Calculated properties

HSE06 hybrid DFT predicts that a neutral Ti vacancy (site 2 of 5) in Ti12ZnGa3 (space group P4/mmm) (32-atom cell) has a density of states N(E) averaged over approximately E<sub>F</sub> ± 0.4 eV of 0.746 states/eV per atom. TASK gives the (010) surface of Al3As2Sb (space group Pmn21) (12.4 Å film) a theoretical electronic band gap of 1.5 eV. rMS-RPBEl gives CsRbHgF₆ (space group P3m1, no. 156) a density of states N(E) averaged over approximately E<sub>F</sub> ± 0.4 eV of 0.603 states/eV per atom. PBEsol+SOC predicts that WCo2Ni (space group I-4m2) has a theoretical electronic band gap of 0.0 eV.